Formula	System	Method	Remark	Theoretical gap of the thin slab with its surface states (before the step) [eV]	Highest occupied level of the slab (before the step, relative to vacuum) [eV]	Lowest unoccupied level of the slab (before the step, relative to vacuum) [eV]	Theoretical gap of the thin slab with its surface states (at the transition state) [eV]	Theoretical gap of the thin slab with its surface states (with the products adsorbed) [eV]
S-deficient monolayer MoS2 lacking one in 16 of the top-layer S atoms	etch step CH3Cl(g) → CH3 (near the surface, with no covalent bond to it) + Cl (on 3 Mo) (CH3Cl breaking its C-Cl bond), 1.40 nm² surface cell	HSE06-D3(BJ)//r2SCAN+rVV10	its k-points omit Γ, so the gap may be too wide	1.68	-6.28	-4.60	1.32	1.09